DFT results

crystal & system & functional & remark & isotropic part of the ²⁵Mg hyperfine tensor [MHz] & anisotropic ²⁵Mg hyperfine coupling constant b (A∥ = a + 2b) [MHz] \\
\hline
MgO & Na atom occupying a Mg lattice site, charge 0, spin 1/2, about Cs symmetry, nucleus: Mg with 6 O at 2.02 to 2.13 Å, 2.13 Å from the atom with the most spin & r2SCAN on HSE06 geometries & HSE06, which gave the structure, may spread the hole too far; its structure isn't quite that of the measured centre; the isotropic part lacks core polarization & 3.12 & -0.42 \\